Calculated properties

hydroxylated α-cristobalite SiO2(101) (single silanols, 4.9 OH/nm²), band of the symmetric Al-C stretch of CH3 bonded to Al (one mode per cell) at the reacting site after the step O-SiMe3* + AlMe3 → O-AlMe2* + SiMe4 (earlier: SiMe3(NMe2) binds at O-H and loses NMe2 as HNMe2), computational cell 1.6 nm² in area by DFT-PBEsol (remark: such values missed their lab check in r2SCAN+rVV10; the product may have lower forms; less sure, as it couples to atoms that were held) => ω_harm 531 cm^-1